DFT results

Q: What does r2SCAN give for YScMg2 in Fm-3m?
A: The ratio of absorption cross-section to particle volume for a small sphere suspended in water at wavelengths of 400 to 700 nm is 22 μm²/μm³ and the ratio of absorption cross-section to particle volume for a small sphere suspended in water at wavelengths of 700 to 1350 nm is 7.0 μm²/μm³.

Task: estimate the r2SCAN result for AlPt2YSi in P4/nmm.
Answer: ratio of absorption cross-section to particle volume for a small sphere suspended in water at wavelengths of 400 to 700 nm 27 μm²/μm³ and ratio of absorption cross-section to particle volume for a small sphere suspended in water at wavelengths of 700 to 1350 nm 7.1 μm²/μm³

Q: What does r2SCAN give for La2Pt6Al in P-3m1?
A: The ratio of absorption cross-section to particle volume for a small sphere suspended in water at wavelengths of 400 to 700 nm is 12 μm²/μm³ and the ratio of absorption cross-section to particle volume for a small sphere suspended in water at wavelengths of 700 to 1350 nm is 4.9 μm²/μm³.

Task: estimate the r2SCAN result for SrPd2Pt in R-3m.
Answer: ratio of absorption cross-section to particle volume for a small sphere suspended in water at wavelengths of 400 to 700 nm 18 μm²/μm³ and ratio of absorption cross-section to particle volume for a small sphere suspended in water at wavelengths of 700 to 1350 nm 4.9 μm²/μm³

Q: What does r2SCAN give for Ti2FeIrSb2 in R3m?
A: The ratio of absorption cross-section to particle volume for a small sphere suspended in water at wavelengths of 400 to 700 nm is 7.7 μm²/μm³ and the ratio of absorption cross-section to particle volume for a small sphere suspended in water at wavelengths of 700 to 1350 nm is 2.2 μm²/μm³.

Task: estimate the r2SCAN result for In2Pd3Sr2 in C2/m.
Answer: ratio of absorption cross-section to particle volume for a small sphere suspended in water at wavelengths of 400 to 700 nm 28 μm²/μm³ and ratio of absorption cross-section to particle volume for a small sphere suspended in water at wavelengths of 700 to 1350 nm 5.4 μm²/μm³

Q: What does r2SCAN give for Y2NbPd9 in P4/mmm?
A: The ratio of absorption cross-section to particle volume for a small sphere suspended in water at wavelengths of 400 to 700 nm is 9.2 μm²/μm³ and the ratio of absorption cross-section to particle volume for a small sphere suspended in water at wavelengths of 700 to 1350 nm is 2.3 μm²/μm³.

Task: estimate the r2SCAN result for Ag2Li3Ge3 in Pn-3m.
Answer: ratio of absorption cross-section to particle volume for a small sphere suspended in water at wavelengths of 400 to 700 nm 17 μm²/μm³ and ratio of absorption cross-section to particle volume for a small sphere suspended in water at wavelengths of 700 to 1350 nm 2.8 μm²/μm³

Task: estimate the r2SCAN result for CrIrPd2 in P4/mmm.
Answer: ratio of absorption cross-section to particle volume for a small sphere suspended in water at wavelengths of 400 to 700 nm 14 μm²/μm³ and ratio of absorption cross-section to particle volume for a small sphere suspended in water at wavelengths of 700 to 1350 nm 2.7 μm²/μm³

Q: What does r2SCAN give for AuPd3As8 in R-3?
A: The ratio of absorption cross-section to particle volume for a small sphere suspended in water at wavelengths of 400 to 700 nm is 9.2 μm²/μm³ and the ratio of absorption cross-section to particle volume for a small sphere suspended in water at wavelengths of 700 to 1350 nm is 3.2 μm²/μm³.

Task: estimate the r2SCAN result for LaNi2Zn3 in P6/mmm.
Answer: ratio of absorption cross-section to particle volume for a small sphere suspended in water at wavelengths of 400 to 700 nm 20 μm²/μm³ and ratio of absorption cross-section to particle volume for a small sphere suspended in water at wavelengths of 700 to 1350 nm 5.4 μm²/μm³

Task: estimate the r2SCAN+rVV10 result for BiSn4 in P2_1/c.
Answer: ratio of absorption cross-section to particle volume for a small sphere suspended in water at wavelengths of 400 to 700 nm 6.5 μm²/μm³ and ratio of absorption cross-section to particle volume for a small sphere suspended in water at wavelengths of 700 to 1350 nm 1.2 μm²/μm³